DFT results

An oxygen-site vacancy next to magnesium replacing aluminum in sapphire (aluminum(III) oxide) (charge 0, spin 1/2, about C1 symmetry, nucleus: Al with 5 O at 1.80 to 1.96 Å, 2.91 Å from the atom with the most spin) was studied in PBEsol on HSE06 geometries, where its ²⁷Al quadrupolar coupling constant equals 4.30 MHz and its spin density integrated over the atom's Voronoi cell equals 0.135 electrons.